Simulation summary

GaO (space group F-43m) / RPA@r2SCAN / energy relative to the Immm phase 691.5 meV/atom
Co3Ni (space group Pm-3m), at 1.5 GPa / r2SCAN / mean atomic volume 11 A^3/atom
HfV3B8 (space group P6/mmm) / TM / DOS within ~0.4 eV of EF 0.345 states/eV per atom
GaAlSb2 (space group R3m) / PBEsol / bulk modulus 53 GPa
Ti2N2O (space group I4/mmm) / PBEsol / Hill shear modulus 43.11 GPa / isotropic Young's modulus in the Voigt–Reuss–Hill (VRH) scheme 119.8 GPa / elastic stiffness c11 219.6 GPa / elastic stiffness c12 187.1 GPa / elastic stiffness c13 137.2 GPa
La2Ni2SiAs (space group P-6m2) / PBEsol+DMFT / max. long-lived d moment (PM state) 0.076 Bohr magnetons / max. d-shell μ_inst 1.020 Bohr magnetons / QP mass enhancement 1.198
Mn5FeAl3 (space group Fmm2) / r2SCAN (remark: doubtful: a missing or small moment may come from starting with too little spin, or none) / formation energy from the elements 0.0 eV/atom
KRbLaYTe4 (space group P2/m), (001)-plane biaxial strain: +1.6% / PBEsol (remark: without LO-TO splitting) / highest-frequency Γ mode without LO–TO splitting 158 1/cm
GaAlPSb (space group R3m) / r2SCAN / me* 0.31 mₑ
Ta2WAl3 (space group R-3m), fixed Hf2WAl3 cell / PBEsol / ρ × λ parallel to the c axis 13.65 10⁻¹⁶ Ω m²
ScSnIO6 (space group P312), (0001)-plane biaxial strain: +1.2% / PBEsol / lowest zone-centre optic mode frequency (negative when imaginary) 68.71 1/cm
Na2HgSiS2Se2 (space group Fmm2) / HSE06 / calculated bandgap 1.7 eV
Pd2AsTe (space group P-6m2) / HSE06 / calculated bandgap 0.0 eV
NaSiH (space group P21/m) / PBEsol / lowest zone-centre optic mode frequency (negative when imaginary) 132.2 1/cm
Pt3Au5 (space group R-3m) / HSE06 (remark: doubtful) / DOS within ~0.2 eV of EF 0.335 states/eV per atom
vanadium(IV) telluride (space group P-3m1) / rVV10 / DOS within ~0.2 eV of EF 0.879 states/eV per atom / average vF 1.854 10⁵ m/s / spin polarization near the Fermi level 74.34 % / largest local magnetic moment (spin contribution) 1.357 Bohr magnetons